CdZn5S4Se2 (P3m1, no. 156), +1.6% uniaxial strain along [1-100] | GGA-PBE | mh* (harmonic average over directions) 0.340 m₀ | strain energy 1.173 meV per atom | σ_uniaxial (tensile > 0) 1.168 GPa
LaScO3 (P3m1, no. 156), at 8 GPa | GGA-PBEsol (remark: doubtful) | mh* (harmonic average over directions) 2.176 m₀
WMoTeSe3 (P1, no. 1), +2% uniaxial strain along [001], other dimensions held | GLLB-SC | mh* (harmonic average over directions) 1.080 m₀
SnPtS4 (C2/m) | LDA (VWN) (remark: doubtful) | mh* (harmonic average over directions) 0.558 m₀
Mg3Zn5O8 (Pm), +2% uniaxial strain along [001], other dimensions held | r²SCAN | mh* (harmonic average over directions) 0.940 m₀ | strain energy 2.874 meV per atom | σ_uniaxial (tensile > 0) 3.979 GPa
MgGeNP (P3m1, no. 156) | optB88-vdW | mh* (harmonic average over directions) 0.336 m₀
NaCuO (I4/mmm, no. 139), -4.5% biaxial strain in the (100) plane | PBEsol+U (remark: doubtful) | mh* (harmonic average over directions) 1.249 m₀
GaAlN2 (P3m1, no. 156) | r²SCAN | mh* (harmonic average over directions) 0.700 m₀